Calculated properties

4H-silicon carbide in P63mc, H–Cl defect pair (H_{i}–Cl_{C}), 4H structure, charge state +1, defect point group C1; DFT-r2SCAN; bond length r(H–Si) in the defect centre: 1.471 Å; total magnetic moment (spin contribution): 1 μ_B
hafnon (hafnium silicate), H–H defect pair (H_{i}–H_{i}), C2-symmetric defect with net charge -2; DFT-r2SCAN; 2nd smallest bond length r(H–Si) at the defect centre: 1.564 Å; d_min(H–Si) at the defect: 1.563 Å; total magnetic moment (spin contribution): 0 μ_B